Crystal, Symmetry, Case, Theory, Remark, Result
monoclinic MoS4W, C2/m, "isolated sheet, 2 layers", MACE-MPA-0+D3(BJ) (machine-learned potential), -, cleaving energy 0.51 J m-2
monoclinic AgAuNi2, C2/m, -, EAM (force field), -, bulk modulus B0 137 GPa
cubic Mg3O4Zn, P-43m, -, DFT (LDA), doubtful: it includes the strain energy of another functional's geometry, ZnO–MgO mixing energy (F-43m endmembers as reference) -9.964 meV atom⁻¹
rhombohedral GaTe, R3m, "isolated sheet, 1 layer", PET-OMat-S+D3(BJ) (machine-learned potential), -, cleaving energy 0.31 J m-2